| Formula | Symmetry | System | Functional | Fraction of the ballistic conductance carried by surface states (more than 75% of their weight within 5 Å of the surface) [%] |
|---|---|---|---|---|
| PtAl | P2₁3 | free-standing 3.1 nm thick (110) film, N = 54 atomic layers, both surfaces ending in Al, truncated 0.65 Å above the next Al/Pt plane, T = 300 K, J ∥ [001], atomic-sphere-projected weights | r2SCAN | 11 |